formula; case; functional; remark; infrared intensity per cell for polarization perpendicular to the surface [km/mol]
Q³ α-cristobalite SiO₂(101) surface (4.9 SiOH nm⁻²); "band of the Hf-S stretch of SH bonded to Hf (mixed with the torsion of SH bonded to Hf; one mode per cell) at the reacting site after the step O-HfBr3* + H2S → O-HfBr2(SH)* + HBr (earlier: HfBr4 binds at O-H and loses Br as HBr), in-plane cell area of 1.6 nm²"; DFT-PBEsol; "not checked against measurements; the product may have lower forms; less sure, as it couples to atoms that were held"; 0.1